Calculations on R-3 MgTiO3(01-12) on Pnma CaMnO3(010) with r2SCAN+rVV10 with HSE06 band edges yield a valence offset (film less substrate) of -0.781 eV and a conduction offset (film less substrate) of 2.58 eV.
Calculations on an antimonene/WSTe van der Waals heterostructure with r2SCAN+rVV10 yield a binding energy of 13.8 meV/Å², a spacing of 3.98 Å and an interface dipole of 0.133 eV.
Calculations on an In6S7 (001)/cubic C (111) stack with r2SCAN+rVV10 with HSE06 band edges yield a valence offset (film less substrate) of 1.54 eV and a conduction offset (film less substrate) of -3.06 eV.
With r2SCAN+rVV10, we obtain for Al (111) grown on V3Sb (100), coincidence cell 4 a work of separation of 3.30 J/m², a shortest distance across of 2.57 Å and a contact potential of 0.506 eV.